DFT results

r2SCAN meta-GGA predicts that cubic ordered Cd$_{0.75}$Zn$_{0.25}$S (#215) has a D$_{calc}$ of 4.63 g/cm3, a decomposition energy ΔE$_d$ (compound minus competing phases) of 13 meV per atom and a cohesive energy of the solid of 2.90 eV/atom. r2SCAN meta-GGA predicts that orthorhombic Zr$_4$BN$_2$ (#63) has a D$_{calc}$ of 6.72 g/cm3, a decomposition energy ΔE$_d$ (compound minus competing phases) of 56 meV per atom, a cohesive energy of the solid of 6.84 eV/atom and a DOS at the Fermi level of 0.31 per eV per atom.